Computed values

compound  symmetry  system  method  remark  result
TiFe₂Co₅  I4/mmm  -  GGA-PBEsol  -  net spin moment 1.4 μ_B/atom
Zr₂VSe₆  -  Br_{Se} center in a sheet, substituted fraction x = 1/24  EV93  doubtful  total spin moment per cell 5.34 μB
NaLiO₂ (11-20)  P6₃/mmc  slab thickness = 4.9 Å  WC  -  electron affinity χ 1.6 eV
anti-post-perovskite V₃PN  -  -  HSE  -  near-Fermi-level density of states (DOS, window half-width ≈ 0.2 eV) 0.395 states/eV per atom